Computed values

Crystal & Space group & Case & Theory & Theoretical band gap E$_g$ [eV] \\
\hline
Ge$_2$SiN$_4$ & Cc & -3% biaxial strain in the (010) plane & PBE0@PBE & 4.9 \\